Formula; Symmetry; Method; Bulk modulus [GPa]
Cd5Te4S; I-4; r²SCAN; 43
Sr₄BiI₅; No. 12; r2SCAN+rVV10; 17
Lu₂Ru; No. 140; r²SCAN; 90
ScCrO₄; No. 65; r2SCAN+U; 201
GdRuSn; No. 189; r²SCAN; 113
Sr₄GaSn₃; No. 25; r2SCAN+rVV10; 37
Pd₂Cu₅Ga; No. 123; r²SCAN; 166
Ba₆Mg₂₃; No. 225; r²SCAN; 26
Sr2LaNbO6; P21/c; r²SCAN; 132
HoSc₄Mg₅; No. 123; r²SCAN; 51
NaInS₂; No. 166; r2SCAN+rVV10; 56
K₂SnO₃ (potassium stannate); No. 62; r²SCAN; 52